Within HSE06, Va_V× in Mo5Ti2V (I4/mmm) (32-atom supercell, elemental reference states) (remark: doubtful: it includes the strain energy of another functional's geometry) is found to have a formation energy of 3.8 eV.